SrZn₂O₃ in Immm was studied in HSE, where its cell length a equals 3.325 Å, its lattice parameter b equals 4.275 Å, its c-axis lattice parameter equals 10.44 Å, its calculated density equals 5.962 g/cc and its ⟨d_NN⟩ equals 2.106 Å.
Within HSE, NiAs-type titanium(II) sulfide is found to have a computed bandgap of 0.0 eV.
Within MACE-MPA-0 (machine-learned potential), MnOs₆Ga in P6̄m2 is found to have an atomic volume of 14 Å³/atom.
Within r²SCAN, Cr₃WB₄ in Pc (biaxial ε_∥ = +2.4%, (001) plane) is found to have a distance from W to its farthest first-shell neighbor of 2.327 Å and a strain component in the direction normal to (001) of -1.363 %.
NiCu₅ in P3̄m1 was studied in r²SCAN, where its electronic density of states near the Fermi level (within about 0.2 eV) equals 0.400 states/eV per atom, its DOS spin polarization near E_F equals -17.80 % and its max. atomic spin moment m_s equals 0.378 μB.
Within r²SCAN, In2CF2 in P-3m1 is found to have a Hill shear modulus of 55.49 GPa, a Hill Young's modulus E_H of 145.6 GPa, an elastic stiffness constant C11 of 216.6 GPa, an elastic stiffness constant C12 of 78.10 GPa, an elastic stiffness constant C13 of 104.8 GPa and an elastic stiffness constant C33 of 159.8 GPa.
manganese dihydride in I4/mmm (at a pressure of 5 GPa) was studied in r²SCAN (remark: not the ground state), where its atomic volume equals 7 Å³/atom.
Within PET-OMat-S (machine-learned potential), SnPtS₄ in P4̄m2 is found to have a formation enthalpy of -0.4 eV atom⁻¹.
Within PET-OMAD-S (machine-learned potential), LiMgBN₂ in I4̄m2 is found to have a Hill shear modulus of 21.10 GPa, a Hill Young's modulus E_H of 58.18 GPa, an elastic stiffness constant C11 of 112.9 GPa, an elastic stiffness constant C12 of 46.50 GPa, an elastic stiffness constant C13 of 65.02 GPa and an elastic stiffness constant C33 of 160.3 GPa.
SrSbVO₅ in P1̄ was studied in HSE, where its atomic volume equals 16 Å³/atom.
Within r²SCAN, NbMn₂Ga in Fm3̄m (FM state) (remark: doubtful) is found to have a formation enthalpy of -0.2 eV atom⁻¹.
Within r²SCAN, ordered AuInTe₀.₂₅Se₁.₇₅ in Pm is found to have a direction-averaged hole mass m_h (harmonic mean) of 0.450 m_e.
Ga₂SiO₅ in Pnma was studied in GGA-PBEsol, where its computed bandgap equals 3.4 eV.
C₁₈H₄Cl₄P₄S₄ in P1̄ was studied in rVV10 (remark: doubtful: the cells may differ in a second way, such as a distortion that only some of them made, so their differences needn't come from the stated change), where its m_e* equals 2.82 m_e.
Within r²SCAN, Cr2Pd2AgAu3 in Fmmm is found to have a total magnetic moment per atom of 1.1 μB/atom.
Within MACE-MPA-0 (machine-learned potential), Y₈AlSb₃Te₄ in R3̄m is found to have a Hill shear modulus of 30.98 GPa, a Hill Young's modulus E_H of 78.17 GPa, an elastic stiffness constant C11 of 93.02 GPa, an elastic stiffness constant C12 of 29.05 GPa, an elastic stiffness constant C13 of 41.71 GPa and an elastic stiffness constant C33 of 81.16 GPa.